First-principles data

OH/Co(0001), clean surface, coverage 1.19 per nm², intact by RPBE → shortest O-Co bond length between adsorbate and surface 2.02 Å